Simulation summary

[RPBE at r²SCAN's lattice] 4H-SiC, C antisite on the Si site next to Sc replacing Si, polytype 4H, total charge Q = 0, local symmetry Cs: bond length C-C (the shortest at the defect) = 1.425 Å